| formula | space group | case | functional | remark | result |
|---|---|---|---|---|---|
| surface reaction CH3N(CH2)CH2CN(CH3)CH3_ads → CH3N(CH)CH2CN(CH3)CH3_ads + H_ads on single-crystal Ni(111) | - | - | r2SCAN+rVV10//rev-vdW-DF2 | the same calculation in rev-vdW-DF2 missed its lab check | forward barrier E_a,fwd, referenced to the adsorbed reactant 0.52 eV |
| dissociation of adsorbed CH3CH(CH3)O into CH3C(CH3)O* and H* on Si-terminated C54 TiSi2(111) | - | - | rev-vdW-DF2 | this method missed its lab check | forward barrier E_a,fwd, referenced to the adsorbed reactant 1.33 eV |
| Ru | Fm-3m | W_Ru at the (111) intrinsic stacking fault | RPBE on rescaled r2SCAN geometries (VASP) | not checked against measurements | segregation energy at the site closest to the fault plane (negative = bound) 0.032 eV; E_seg at the most stable site near the fault, negative for binding -0.011 eV |
| O-site N in amorphous In-Ga mixed oxide ([In]:[Ga] = 1:2) | - | O site originally coordinated by three Ga at 1.90, 1.90 and 1.97 Å and one In at 2.54 Å | DFT-HSE06 | a learned potential made the glass; not checked against measurements, and a related check on crystals missed; the RPA puts such levels lower in energy; one site in one model | E_CBM - E(+1/-1) 1.47 eV |
| Li2PtGa | F-43m | r2SCAN-relaxed structure | r2SCAN + Boltzmann transport with a constant mean free path | this method missed its lab check; the mean Hall coefficient's sign depends on the scattering that is assumed; the bands' parts of the mean Hall coefficient nearly cancel, so unequal scattering could change even its sign | ordinary R_H at 295 K (low-field limit, negative if electron-like) -0.272 ×10⁻¹⁰ m³/C |
| the gas-phase dissociative ionization e⁻ + Si(NH2)(OMe) → Si(OMe) + NH2⁺ + 2 e⁻ | - | - | r2SCAN-D4//ωB97X-D3(BJ) | not checked against measurements | thermochemical reaction threshold ΔE(0 K) 15.34 eV |
| anatase-type TiO2 | - | biaxially strained (001) film, ε = -0.5%, space group I41/amd | HSE06 on r2SCAN+rVV10 geometries | not checked against measurements | calculated bandgap 3.7 eV |
| HfO2 (amorphous, initially bare) after O → S substitution at 2.5 nm⁻² | - | reaction O(surface) + H2S(g) → S(surface) + H2O(g), simulation cell with a 1.20 nm² cross-section parallel to the surface | rev-vdW-DF2//r2SCAN+rVV10 | not checked against measurements; a rebuilt layer, which a real surface needn't reach; one patch of a glass that a learned potential made | mean differential reaction energy over the range from zero to this coverage -0.08 eV; avg. reaction energy, initial coverage 0.8 nm⁻², final coverage as stated 0.04 eV |
| the reaction Ir(CH2CHCCH2)(Cp)* → Ir(Cp)* + CH2CHCCH2* on Ir(111) | - | - | harmonic transition-state theory on r2SCAN+rVV10//rev-vdW-DF2 | the same calculation in rev-vdW-DF2 missed its lab check on barriers | log₁₀ of the forward rate constant k_f (s⁻¹) at 200 °C 11.9; log₁₀ of the forward rate constant k_f (s⁻¹) at 300 °C 12.0; log₁₀ of the forward rate constant k_f (s⁻¹) at 400 °C 12.1; base-10 logarithm of the per-site reverse rate constant in s⁻¹ at 300 °C and unit coverages 8.2 |
| N(CH3)2 adsorbed on the W (110) facet | - | - | optB88-vdW//rev-vdW-DF2 | the same calculation in rev-vdW-DF2 missed its lab check | energy of formation from CH4(g), NH3(g) and H2(g) 0.46 eV |
| TaB2 | P6/mmm | bound H–vacancy pair, with the vacancy on the Ta site,, H coordinated by 1 B | r2SCAN+rVV10 on rescaled r2SCAN geometries | not checked against measurements; the real crystal is probably full of vacancies, unlike this ideal one | vacancy trapping energy of interstitial hydrogen neglecting zero-point energy (positive when trapping is favorable) 1.11 eV; trapping energy of interstitial hydrogen at the vacancy (positive if trapping is favourable, including r2SCAN zero-point energy) 1.13 eV |
| first transition state in the aqueous cleavage of the Sc-O bond of Sc(OH)2(H2O)-OSc(OH)2(H2O) (a cluster model of Sc2O3) by H2O2 (keeping its O-O bond) | - | 3 further explicit waters, etchant at 1 mol/L, a path on which the metal first binds the new group; at this point: Sc-O forms | B3LYP-D4/C-PCM | - | d(Sc–O) for the bond to the leaving group 2.096 angstrom; imaginary frequency magnitude 103 cm^-1; d(Sc–O) of the forming bond 3.255 angstrom; angle between the forming bond and the leaving-group bond 76 ° |
| CH3C on Mo(111) | - | 1.2 nm² of surface per periodic cell | RPBE//rev-vdW-DF2 | a forced packing, past saturation | average formation energy per adsorbate at a coverage of 11.6 nm⁻², relative to gas-phase CH4 and H2 3.02 eV |
| underdense amorphous InGaZnO4 of density 5.53 g/cm³ | - | In atom (bonded to 6 O; 2.72 Å from the defect) at interstitial H (charge +1; as a hydroxyl; nearest metals In at 2.7 Å, In at 2.7 Å, Ga at 2.9 Å, In at 3.6 Å and Ga at 4.0 Å) | HSE06 on r2SCAN geometries | such values missed their lab check, which had only other elements; a learned potential made the glass | ¹¹⁵In nuclear quadrupole coupling constant (C_Q) 229 MHz |
| NiSi2 | Fm-3m | Si self-interstitial, in an interstitial hole (non-split), lowest formation energy among the sites found | r2SCAN + dilute-defect thermodynamics | not checked against measurements; which defect holds an off-stoichiometry is unsure | effective defect formation energy E_f,eff from the local Arrhenius slope of concentration at 300 °C, stoichiometric compound 4.15 eV; Arrhenius formation energy at 300 °C in Ni-rich material (0.2 at.% excess Ni) 4.60 eV; Arrhenius formation energy at 300 °C in Si-rich material (0.2 at.% excess Si) 3.85 eV |
| gas-phase Pt(CO)4 fragmentation yielding Pt(CO)3 and CO | - | - | r2SCAN-D4//ωB97X-D3(BJ) | not checked against measurements | bond dissociation energy at 0 K 0.82 eV |
| clean Si(001)-(2×1) surface | - | band of the scissor of PH2 bonded to Ge (one mode per cell) at the reacting site after the step PH3(g) → PH2* + H* (at the two atoms of one dimer (bare Ge and bare Ge)), cell covering 2.4 square nanometres | r2SCAN+rVV10 | not checked against measurements; this method's intensities are noisy on Si and Ge, and weak ones by twofold or more; the product may have lower forms | infrared intensity I_⊥ (per cell, field perpendicular to the surface plane) 1.1 km/mol |
| a-SiO2 slab with 4.1 surface OH per nm² | - | reaction O-[C5H13O2Si]* + Hf(NMe2)4 → O-Hf(NMe2)3* + [C5H13O2Si]NMe2 (Hf(NMe2)4 = tetrakis(dimethylamido)hafnium) at a full inhibitor layer of trimethoxy(propyl)silane (bound by Si(nPr)(OMe)3 + H* → SiC5H13O2* + CH4O; 2.8 per nm²), less one molecule per cell,, A = 1.45 nm², P = 10 Pa | transition-state theory on HSE06-D3(BJ)//r2SCAN+rVV10 | not checked against measurements; an unconfirmed saddle; one patch of a glass that a learned potential made; the slab has a lower form; with estimated vibrations | common logarithm of the net per-site reaction rate in s⁻¹ at 150 °C, competition from other reactions ignored -22.8; common logarithm of the net per-site reaction rate in s⁻¹ at 250 °C, competition from other reactions ignored -19.3; common logarithm of the net per-site reaction rate in s⁻¹ at 350 °C, competition from other reactions ignored -16.9 |
| O vacancy near the Al2O3/cation-terminated In0.5Ga0.5As(001) interface | - | 4.5 Å into the amorphous Al2O3 from interface 2, the lower cation-terminated (001) face of In0.5Ga0.5As against Al2O3, at a site bonded to 3 Al | DFT-HSE06 | one site in one model | total spin magnetization in charge state +1 1 μ_B; shortest Al···Al separation across the vacancy, charge state +1 3.10 angstrom; Hirshfeld spin population of the most spin-polarized atom, Al, charge state +1 0.29 μ_B |
| a single Pt adatom on TiN(111), with a full layer of O in the places of the next N | - | - | RPBE | the same calculation in r2SCAN+rVV10 missed its lab check on barriers; the adatom is metastable, as it's lower once it enters or rearranges the surface; an idealized termination | hopping barrier along the easiest diffusion direction 0.330 eV |
| the reaction iPr-dad* → 2 CH3CH(CH3)NCH* on Al/Ni-terminated NiAl(110) | - | iPr-dad: 1,4-diisopropyl-1,4-diazabutadiene | harmonic transition-state theory on optB88-vdW//rev-vdW-DF2 | the same calculation in rev-vdW-DF2 missed its lab check on barriers | log₁₀ of the forward rate constant k_f (s⁻¹) at 200 °C 4.2; log₁₀ of the forward rate constant k_f (s⁻¹) at 300 °C 5.7; log₁₀ of the forward rate constant k_f (s⁻¹) at 400 °C 6.7; base-10 logarithm of the per-site reverse rate constant in s⁻¹ at 300 °C and unit coverages 6.2; log10 of the reactive uptake coefficient per gas-surface collision at T = 300 °C 0.0 |
| an extra C atom in amorphous Ta4N5 | - | in one cell, at the most stable site, with nearby atoms Ta 2.08, Ta 2.13, Ta 2.13, Ta 2.19, Ta 2.32 Å away, without zero-point energy | RPBE on rescaled r2SCAN geometries | not checked against measurements; a learned potential made the glass | solution energy at the most stable site (per atom, from diamond) 0.34 eV |
| gaseous TaFCl2 | - | name: dichlorofluorotantalum | B2GP-PLYP-D3(BJ)//ωB97X-D3(BJ) | a ground state's spin is unsure | E(triplet) − E(singlet) 0.08 eV |
| HCl adsorbed on bare θ-TaN(0001), ending in Ta | - | coverage 1.12 per nm², reacted: split into Cl (on Ta) and H (on Ta), 1 Cl-H bond opened | r2SCAN+rVV10 | this method missed its lab check; the surface is metastable, as it has a lower form; other products may be lower | reactive adsorption energy from the gas (negative if exothermic) -4.49 eV |
| Ga–P bond cleavage in Ga(OH)2(H2O)-PH2 (a cluster model of GaP) by HF in aqueous solution | - | 6 additional explicit waters, etchant concentration 1 mol/L, via initial coordination of the entering group to the metal | ωB97M-V/SMD//B3LYP-D4 | this method missed its lab check; includes the metal's uptake of water; the metal may hold too few waters | ΔE_elec of the product complex vs. separated reactants -95.2 kJ/mol |
| hydrogenated amorphous carbon (a-C:H) with 36% H (modelled as C96H54) | - | reaction C=C + HF → C(F)-CH of one molecule with one C=C bond, at one 1.37 Å bond picked for a low product, with the attacked C bonded to 1 H and 2 C, and the double bond's other C to 3 C at angles of 108° and 127° to the bond | PBE0-D3(BJ) on r2SCAN+rVV10 geometries | the glass is a bond-switching model | calculated E_g(Γ) before the molecule arrives 3.67 eV; calculated supercell band gap at Γ with the unreacted molecule nearby 3.67 eV; calculated supercell bandgap at the Γ point in the transition state 3.09 eV; calculated supercell band gap at Γ in the product state 3.60 eV |
| diffusion of the O vacancy in bulk rock-salt MgO | - | defect charge state +2 | DFT-PBEsol | not checked against measurements; no finite-size charge correction | migration barrier E_m 2.07 eV |
| gas-phase reaction Mo(NtBu)2(StBu)2 → Mo(NtBu)2(SH)(StBu) + Me2C=CH2 | - | - | PBE0-D3(BJ)//ωB97M-V | not checked against measurements | enthalpy of activation at 298 K (one step) 195.1 kJ/mol |
| MoO(OH)_ads → MoO2_ads + H_ads on silicon-terminated Mo5Si3(110) | - | - | r2SCAN+rVV10//rev-vdW-DF2 | this method puts whole depositions too far uphill | reaction energy at infinite separation of the adsorbed species -0.24 eV |
| the aqueous equilibrium [Fe(NH3)2(H2O)4]³⁺ + NH3 ⇌ [Fe(NH3)3(H2O)3]³⁺ + H2O | - | - | ωB97M-V/C-PCM//B3LYP-D4 with no outer waters | the same calculation in ωB97M-V/SMD missed its lab check | log₁₀ K_bind (25 °C) 7.2 |
| sapphire (Al2O3) | - | interstitial H atom adjacent to Mg replacing Al, charge +2, spin 1, about C1 symmetry, nucleus: Al with 6 O at 1.83 to 2.00 Å, 3.26 Å from the atom with the most spin | DFT-HSE06 | the isotropic part lacks core polarization | ²⁷Al isotropic hyperfine coupling constant -12.9 MHz; ²⁷Al dipolar hyperfine coupling b (A_∥ = a_iso + 2b) 0.60 MHz |
| Br_Si in tetragonal MoSi2(110) (Mo/Si termination, site depth 2.3 Å) | - | - | rev-vdW-DF2 | this method missed its lab check on pure metals | Br_Si defect formation energy with chemical potentials fixed by gas-phase HBr minus ½ H2 for Br and the elemental solid for Si 3.53 eV; segregation energy ΔE_seg referenced to a like site 4.5 Å beneath the surface (negative values favour this site) -0.29 eV |